DFT results

crystal & symmetry & system & method & result \\
\hline
SbGaO$_3$ & Cm & - & PBEsol & RI at 193 nm 2.019; k at 193 nm 1.388; zero-frequency electronic refractive index (directional average) 2.265 \\
Al$_4$GaN$_4$As & I$\bar{4}$m2 & uniaxial [001] strain of -1.5% & PBEsol & RI at 193 nm 2.245; k at 193 nm 2.111 \\